First-principles data

crystal, symmetry, theory, result
Na3MoO3N, "Pmn21, No. 31", DFT (r2SCAN), electron effective mass along b 2.4 m0; effective mass of electrons along the crystallographic a axis 2.5 m0; effective mass of electrons along the crystallographic c axis 2.5 m0
MnSbPoO6, "Cc, No. 9", r2SCAN+U, electron effective mass m_e* at 16° to [101] 0.97 m0; electron effective mass along b 2.7 m0; electron effective mass m_e* at 17° to [10−1] 7.4 m0
C15H18O3S2, Cc, r2SCAN+rVV10, electron effective mass along b 7.3 m0; effective mass of electrons along the crystallographic a axis 26 m0
MgSiP2 (magnesium silicon diphosphide), "Pna21, No. 33", DFT (r2SCAN), effective mass of electrons along the crystallographic a axis 0.34 m0; electron effective mass along b 0.67 m0; effective mass of electrons along the crystallographic c axis 1.9 m0